Compound & Symmetry & Functional & Surface energy γ [J m⁻²] \\
\hline
Ta$_{3}$W$_{2}$ (105) & No. 139 & r2SCAN+rVV10 & 3.30 \\